First-principles data

Compound  Symmetry  System  Functional  Separation of the yttrium–oxygen neighbours most extended by the load when sheared to 17.5% strain [Å]  Separation of the yttrium–oxygen neighbours most extended by the load when sheared to 21% strain [Å]  Separation of the yttrium–oxygen neighbours most extended by the load when sheared to 22.8% strain [Å]  Separation of the yttrium–oxygen neighbours most extended by the load when sheared to 24.5% strain [Å]
Y2O3  Ia-3  bixbyite-type structure, in shear on (011) along [100], other stresses relaxed  r²SCAN  2.550  2.640  2.747  2.866